{"formula": "chalcopyrite MgSiN2", "case": "P = 2.5 GPa", "xc": "RPBE", "calculated band gap [eV]": 3.59, "expt.": "MgSiN2 (Pna21) at ambient pressure: band gap 5.6 eV (X-ray emission and absorption)"}
{"formula": "Ta2O5", "sg": "Pmmn, no. 59", "xc": "HSE06@PBE", "calculated band gap [eV]": 4.04, "expt.": "Ta2O5 (phase not stated): band gap 4.2 eV (300 K)"}
{"formula": "InScO3", "sg": "R-3c", "xc": "r2SCAN", "calculated band gap [eV]": 2.56}
{"formula": "PbSiCl6", "sg": "C2, no. 5", "case": "uniaxial strain ε = +1.2% along [100]", "xc": "HSE06@PBE", "calculated band gap [eV]": 4.59}